According to PBE, Mg$_{7}$Ge$_{7}$C$_{2}$N$_{12}$ (space group P$\bar{1}$, No. 2) (middle pair) (remark: doubtful: it includes the strain energy of another functional's geometry) has an interaction energy of the pair (negative for attraction) of -0.262 eV. At the PW91 level, Si$_{7}$P (space group R$\bar{3}$m, No. 166) (far pair) shows an interaction energy of the pair (negative for attraction) of 0.044 eV. According to GFN1-xTB (tight binding), Ge3Si12P (space group P1) (close pair) has an interaction energy of the pair (negative for attraction) of -0.055 eV. According to r2SCAN+D3(BJ), Si$_{6}$ON$_{7}$ (space group P1, No. 1) (close pair) (remark: doubtful: it includes the strain energy of another functional's geometry) has an interaction energy of the pair (negative for attraction) of -1.548 eV. At the AM05 level, Li$_{8}$I$_{7}$Br (space group I4/mmm, No. 139) (far pair) (remark: doubtful: it includes the strain energy of another functional's geometry) shows an interaction energy of the pair (negative for attraction) of 0.015 eV. At the AM05 level, Ge15P (space group C2/m) (far pair) (remark: doubtful: it includes the strain energy of another functional's geometry) shows an interaction energy of the pair (negative for attraction) of -0.011 eV. At the RPBE+D3 level, Ga$_{2}$B$_{4}$GeP$_{5}$ (space group P3m1, No. 156) (far pair) (remark: doubtful) shows an interaction energy of the pair (negative for attraction) of -0.265 eV. According to SevenNet-l3i5 (machine-learned potential), Li7ZnSi4 (space group R3m) (close pair) has an interaction energy of the pair (negative for attraction) of 0.066 eV. According to PET-OMAD-S (machine-learned potential), Pd5AuAl9 (space group P31m) (far pair) has an interaction energy of the pair (negative for attraction) of 0.055 eV. According to r2SCAN, NiPt$_{7}$ (space group P4/mmm, No. 123) (far pair) (remark: doubtful) has an interaction energy of the pair (negative for attraction) of -0.503 eV. According to PBE, In$_{8}$RuP$_{6}$As$_{3}$ (space group Cm, No. 8) (close pair) (remark: doubtful: it includes the strain energy of another functional's geometry) has an interaction energy of the pair (negative for attraction) of -0.282 eV. At the rSCAN level, Al$_{13}$Ge$_{2}$P$_{12}$As$_{3}$ (space group Cm, No. 8) (close pair) (remark: doubtful: it includes the strain energy of another functional's geometry) shows an interaction energy of the pair (negative for attraction) of -0.012 eV.